{"formula": "NiCuAl2", "sg": "Cmmm", "xc": "r²SCAN", "ΔE_f [eV atom⁻¹]": -0.47}